[DFT (LDA)] O-doped rock-salt (Fm3̄m) Ga0.75Sc0.25N with 12.5% O on the anion sublattice and 4.17% charge-compensating vacancies on the cation sublattice, fully relaxed, single Ga34Sc12N42O6 SQS (remark: not checked against measurements): lattice constant a = 4.253 Å
[HSE06 on r2SCAN geometries] amorphous form of InGaZnO4, O atom (bonded to 1 In, 1 Ga and 1 Zn; 2.73 Å from the defect) at an O vacancy holding two H (charge +2; as one H on metal and a hydroxyl; the missing O was bonded to 1 In, 1 Ga and 1 Zn; nearest metals Zn at 1.9 Å, Ga at 2.0 Å, In at 2.5 Å, Ga at 2.7 Å and Ga at 3.1 Å) (remark: such values missed their lab check; a learned potential made the glass): quadrupole coupling C_Q of ¹⁷O = 4.69 MHz